indium zinc oxide (amorphous, 2 In per 1 Zn), In atom (neighbours O at 2.08, 2.10, 2.21, 2.22, 2.30 and 2.33 Å; nearest metal Zn at 2.97 Å; 2.53 Å from the defect) at an O vacancy (charge +2; the missing O was bonded to 3 In and 1 Zn; nearest metals In at 2.0 Å, Zn at 2.4 Å, In at 2.5 Å, In at 2.6 Å and Zn at 3.2 Å)
functional: r2SCAN
remark: not checked against measurements; a learned potential made the glass; without the cell's charged background, about 0.2 eV higher per unit of positive charge; with the core hole its sign may differ
ΔE_B(In 1s, initial state) with respect to the pristine-film In average: 0.20 eV
In 1s binding energy shift in the initial-state approximation, relative to the same atom without the defect: 0.44 eV